Calculated properties

| Formula | Space group | Method | Volume [Å3/atom] |
|---|---|---|---|
| In4AlP3Sb2 | Imm2 | GGA-PBEsol | 27.7 |